Within HSE06 on r2SCAN geometries, an In atom (bonded to 6 O; 3.15 Å from the defect) at interstitial H (charge +1; as a hydroxyl; nearest metals Ga at 2.5 Å, In at 2.7 Å, In at 2.8 Å, Ga at 3.1 Å and In at 3.1 Å) in am-InGaZnO₄ (remark: such values missed their lab check, which had only other elements; a learned potential made the glass) is found to have an indium-115 quadrupolar coupling C_Q of 150 MHz.